First-principles data

gas-phase dissociative ionization e⁻ + HfCl2(OMe)2 → HfCl2(OMe)⁺ + OCH3 + 2 e⁻
functional: CCSD(T)//ωB97X-D3(BJ)
remark: not checked against measurements
0 K thermochemical threshold energy: 12.48 eV

MoO adsorbed on Si-terminated Mo3Si(110) precovered with 11.8 O per nm², 1.35 nm² cell
functional: RPBE//rev-vdW-DF2
remark: the same calculation in rev-vdW-DF2 missed its lab check on clean surfaces; the surface itself rearranges; the layer rearranges into a higher form than its reference, and a lower one may exist; the layer has a lower arrangement that the search missed
formation energy referenced to solid Mo and gas-phase H2O and H2: 1.02 eV

α-Al2O3 [No. 167], silicon–magnesium defect pair (Si_Al–Mg_Al), lowest-energy structure taken separately for each charge
functional: HSE
remark: the pair may not be bound; its two charges lie on unlike sites or axes; not checked against measurements
Fermi level above E_V at which the stable charge state changes between 0 and -2, for a hydrostatic volume change of -1.5%: 7.540 eV
Fermi level above E_V at which the stable charge state changes between 0 and -2, for a hydrostatic volume change of +1.5%: 7.226 eV
(0/-2) charge transition level above the VBM at -2% biaxial strain in the (001) plane: 7.702 eV
(0/-2) charge transition level above the VBM at +2% biaxial strain in the (001) plane: 6.825 eV
thermodynamic transition level (0/-2) relative to the valence band maximum, uniaxial stress along [100] giving -1% strain, energetically preferred orientation: 7.433 eV
thermodynamic transition level (0/-2) relative to the valence band maximum, uniaxial stress along [100] giving +1% strain, energetically preferred orientation: 7.277 eV

hydroxylated m-HfO2(-111) with 2.3 terminal OH, 2.3 bridging OH and 2.3 H2O per nm², surface Hf atom (bonded to 6 O, and to Cl of the adsorbate; 2.0 Å below the adsorbate-free surface's top heavy atom) beside intact adsorbed HfCl4, surface coverage 0.76 nm⁻²
functional: r²SCAN on r²SCAN+rVV10 geometries
remark: a bond of the surface opens
Q_Bader of Hf (ground state): 2.65 e
Bader charge of Hf with the core hole (hole charge included): 2.78 e

CoF2(110) surface, reaction Co* + 2 F* + 2 HCl(g) → Co vacancy + CoCl2(g) + 2 HF(g) at a top Co atom (originally bonded to 5 F), cell area 1.25 nm²
functional: HSE06-D3(BJ)//r²SCAN+rVV10
remark: r2SCAN+rVV10 missed its lab check on which materials etch
total reaction energy per atom removed: 3.08 eV

non-crystalline Ga-Zn oxide of metal composition Ga:Zn = 2:1, O atom (bonded to 2 Ga; to 3 Ga without the defect; 3.10 Å from the defect) at interstitial H (charge -1; as H on metal; nearest metals Ga at 1.6 Å, Zn at 2.1 Å, Ga at 2.3 Å, Ga at 2.9 Å and Ga at 3.1 Å)
functional: HSE06 on r²SCAN geometries
remark: such values missed their lab check; a learned potential made the glass; usually not the lowest form at this charge; includes a lasting rearrangement of the glass
¹⁷O quadrupole coupling constant (C_Q): 5.42 MHz

single aluminum vacancy near the interface of fully strained Al0.5Ga0.5N on (0001)-oriented GaN, 1.0 Å from interface 2 into the Al0.5Ga0.5N facing the N-polar (000-1) face of GaN, bonded to 4 N
functional: HSE
remark: one site in one model; this method missed its lab check
A_iso(14N) of the atom with the highest spin population, q = -2: 34.8 MHz

a-LaAlO3, reaction Al-O + H2O → Al-OH + H-O of one molecule with one Al-O bond, one typical bond, r(Al–O) = 1.78 Å, CN(attacked Al) = 4 O, CN(leaving O) = 2 Al + 1 La, θ at O = 114°, 122° relative to the bond
functional: r²SCAN on r²SCAN+rVV10 geometries
remark: not checked against measurements; a learned potential made the glass; other bonds change too; the search is unsure in glasses with a metal
insertion energy of the intact molecule from the gas phase to a site beside the bond in the empty glass: -0.22 eV